Computed values

SrAu2O4(100) with a zirconium(10-10) overlayer by r2SCAN+rVV10 (remark: this method failed a lab check: work of separation) → work of interfacial separation 7.75 J/m^2
P4/nmm LiOH(001) on Fd-3m C(100) by r2SCAN+rVV10 with HSE06 band edges → valence band offset ΔE_v (positive if lower in C) -0.31 eV, conduction band offset ΔE_c (positive if lower in C) 0.57 eV
pentamagnesium digallide/aluminum nitride (000-1) interface by r2SCAN meta-GGA → interface energy 1.42 J/m^2
nickel diantimonide (110)/lead zirconate (100) by r2SCAN+rVV10 with HSE06 band edges (remark: this method failed a lab check: a barrier's change between two metals on one substrate) → Φ_Bn 2.10 eV, Φ_Bp 1.43 eV